1. HZO in No. 7, Al-on-Hf substitution complexed with a La-on-Hf substitution, polar orthorhombic phase, Hf and Zr in alternate (001) planes, charge -1, spin 1/2, about C1 symmetry, nucleus: Zr with 7 O at 2.02 to 2.28 Å, 2.28 Å from the atom with the most spin: r²SCAN on HSE06 geometries (remark: this charge is never the stable one) ⁹¹Zr nuclear quadrupole coupling constant (NQCC) -34.0 MHz, net unpaired spin inside the atomic Voronoi polyhedron -0.007 electrons
2. baddeleyite (zirconia), C-on-O substitution complexed with a Si-on-Zr substitution, charge +1, spin 1/2, on the O site with 4 Zr at a mean 2.21 Å, about C1 symmetry, nucleus: Zr with 7 O at 2.02 to 2.31 Å, 3.21 Å from the atom with the most spin: r²SCAN on HSE06 geometries (remark: this charge is never the stable one) ⁹¹Zr nuclear quadrupole coupling constant (NQCC) -37.2 MHz, net unpaired spin inside the atomic Voronoi polyhedron 0.010 electrons
3. zirconium silicate in No. 141, F-on-O substitution complexed with a La-on-Zr substitution, charge +1, spin 1/2, about C1 symmetry, nucleus: Zr with 8 O at 2.05 to 2.31 Å, 2.11 Å from the atom with the most spin: HSE (remark: the defect's images may have set the spin's place) ⁹¹Zr nuclear quadrupole coupling constant (NQCC) -25.6 MHz, quadrupolar asymmetry parameter η$_{Q}$ 0.69, net unpaired spin inside the atomic Voronoi polyhedron -0.014 electrons, integrated s spin density inside the atomic PAW sphere -0.003 electrons, p-orbital spin population in the atom's PAW sphere -0.001 electrons, atomic d spin population ρ$_{d}$ (PAW sphere) -0.010 electrons